Calculations on Hg3ZnSe4 (R3m) (+2% biaxial strain in the (11-20) plane, other dimensions held) with MACE-MPA-0 (machine-learned potential) (remark: without LO-TO splitting) yield a maximum zone-center phonon frequency (no LO-TO splitting) of 184 cm^-1.